DFT results

According to r²SCAN+rVV10, Na2TlBiI6 [R3] has a nearest neighbours (Bi–I) of 3.08 Å, a nearest neighbours (Na–I) of 3.15 Å and a nearest neighbours (Tl–I) of 3.38 Å.
At the r2SCAN meta-GGA level, scheelite-type SmVO<sub>4</sub> shows a nearest neighbours (V–O) of 1.72 Å and a nearest neighbours (Sm–O) of 2.42 Å.
According to r2SCAN meta-GGA, HoRhGe [Pnma] has a nearest neighbours (Rh–Ge) of 2.53 Å and a nearest neighbours (Ho–Rh) of 2.98 Å.
According to r2SCAN meta-GGA, Ba<sub>7</sub>Al<sub>4</sub>Si<sub>9</sub> [Fmm2] has a nearest neighbours (Al–Si) of 2.45 Å, a nearest neighbours (Si–Si) of 2.45 Å and a nearest neighbours (Ba–Si) of 3.36 Å.
According to r2SCAN meta-GGA, LaMgIrIn3 [Pmma] has a nearest neighbours (Mg–Ir) of 2.61 Å, a nearest neighbours (Ir–In) of 2.81 Å and a nearest neighbours (La–Ir) of 2.96 Å.
According to r2SCAN meta-GGA, Ti<sub>2</sub>IrPtCu<sub>2</sub>Al<sub>2</sub> [P-4m2] has a nearest neighbours (Ti–Cu) of 2.62 Å, a nearest neighbours (Ti–Ir) of 2.62 Å, a nearest neighbours (Cu–Al) of 2.63 Å, a nearest neighbours (Ir–Al) of 2.63 Å and a nearest neighbours (Pt–Al) of 2.64 Å.
At the r2SCAN meta-GGA level, Sr2ZnSi2O7 [P-421m] shows a nearest neighbours (Si–O) of 1.60 Å, a nearest neighbours (Zn–O) of 1.95 Å and a nearest neighbours (Sr–O) of 2.55 Å.
At the r2SCAN meta-GGA level, Zr<sub>4</sub>Mn<sub>3</sub>Rh [Pmmm] shows a nearest neighbours (Zr–Mn) of 2.86 Å and a nearest neighbours (Zr–Rh) of 2.86 Å.
At the r2SCAN meta-GGA level, Ta14V [P42/mnm] shows a nearest neighbours (Ta–Ta) of 2.63 Å and a nearest neighbours (Ta–V) of 2.69 Å.
At the r²SCAN+rVV10 level, CaSb [P6<sub>3</sub>/mmc] shows a nearest neighbours (Sb–Sb) of 3.16 Å and a nearest neighbours (Ca–Sb) of 3.21 Å.
At the r²SCAN+U level, Ba3Ta2MoO9 [P-3m1] shows a nearest neighbours (Ta–O) of 1.97 Å, a nearest neighbours (Mo–O) of 2.13 Å and a nearest neighbours (Ba–O) of 2.89 Å.
At the r2SCAN meta-GGA level, La<sub>2</sub>AgZn<sub>3</sub>In<sub>4</sub> [P-4m2] shows a nearest neighbours (Zn–In) of 2.58 Å, a nearest neighbours (Ag–In) of 2.72 Å and a nearest neighbours (La–Zn) of 3.46 Å.
At the r2SCAN meta-GGA level, Ca<sub>2</sub>Rh<sub>3</sub> [Cmce] shows a nearest neighbours (Rh–Rh) of 2.52 Å and a nearest neighbours (Ca–Rh) of 3.04 Å.
According to r²SCAN+rVV10, PdPuCl<sub>6</sub> [C2/m] has a nearest neighbours (Pd–Cl) of 2.33 Å and a nearest neighbours (Pu–Cl) of 2.51 Å.
At the r²SCAN+rVV10 level, Bi<sub>6</sub>MnTe<sub>10</sub> [R-3m] shows a nearest neighbours (Mn–Te) of 2.95 Å and a nearest neighbours (Bi–Te) of 3.04 Å.
At the r2SCAN meta-GGA level, PtAu<sub>4</sub> [Cmmm] shows a nearest neighbours (Au–Au) of 2.75 Å and a nearest neighbours (Pt–Pt) of 2.82 Å.